Simulation summary

GeSe [Cmc2_1]; r2SCAN+rVV10 with independent particles and HSE06's gap, at long wavelengths; long-wavelength birefringence in the independent-particle approximation 0.296; zero-frequency IPA refractive index n(0) 3.52 [experimental value: GeSe (Pnma): refractive index 4.25 (at 589 nm)]